First-principles data

Crystal & Space group & experiment & Method & Remark & Heat of formation [eV/atom] \\
\hline
monoclinic hafnium oxide & #14 & formation enthalpy = -1144.7 kJ/mol, or -3.9547 eV/atom (monoclinic, 298 K) & GGA-PBE & - & -3.57 \\
In5GaAs2P4 & P1 & - & r2SCAN+rVV10 & - & -0.37 \\
tetragonal MoGeSi & #107 & - & PET-OMat-S (machine-learned potential) & - & -0.27 \\
rhombohedral ordered InP0.8As0.2 & #160 & - & revPBE+D3(BJ) & doubtful: it includes the strain energy of another functional's geometry & -0.11 \\